Compound & Space group & Case & Functional & Net moment [μB/atom] \\
\hline
RbIrSbO6 & P312 & shear strain of +5.4% between the [11-20] and [0001] directions & HSE06 & 0.33 \\